Computed values

At the r²SCAN level, Ni in an interstitial position ($\mathrm{Ni_{i}}$) in rock-salt magnesium monoxide (charge state q = 0) shows a distance from Ni to O (the 2 nearest O) of 1.80 Å and a distance from Ni to Mg (the 2 nearest Mg) of 2.05 Å.